formula & space group & case & functional & remark & result \\
\hline
4H-SiC & P63mc & B on C's site next to Sc on Si's site, in its lowest form at each charge & DD-r2SCAN & not checked against measurements & lowest principal value of the force dipole tensor at defect charge q = -1, Fermi level at the top of the valence band (positive when it dilates the crystal) 14.3 eV; intermediate principal value of the elastic dipole tensor (positive = expansive) for charge state -1, Fermi level at the VBM 22.2 eV; highest principal component of the elastic dipole tensor, P$_{max}$ (charge state -1, Fermi level at the valence band maximum, positive for expansion of the host) 23.4 eV \\
diamond (C) & - & substitutional nitrogen paired with substitutional tin (N$_\text{C}$–Sn$_\text{C}$), in its lowest form at each charge & r²SCAN & - & lowest principal value of the force dipole tensor at defect charge q = +1, Fermi level at the top of the valence band (positive when it dilates the crystal) 43.7 eV; intermediate principal value of the elastic dipole tensor (positive = expansive) for charge state +1, Fermi level at the VBM 48.2 eV; highest principal component of the elastic dipole tensor, P$_{max}$ (charge state +1, Fermi level at the valence band maximum, positive for expansion of the host) 48.2 eV \\